crystal, space group, case, method, remark, theoretical band gap [eV], observed
BeO, Fm-3m, -, DFT (PBEsol), this method missed its lab check; the rock-salt cell is probably only metastable, 8.23, BeO (P63mc): band gap = 10.6 eV
tetragonal polymorph of HfO2 (P42/nmc), -, "pinned to the (011) surface mesh of the polar phase at +3% biaxial strain, own lowest-energy film orientation", HSE06 on r²SCAN+rVV10 geometries, "not checked against measurements; the tetragonal cell is distorted, and is tetragonal only on average", 5.82, -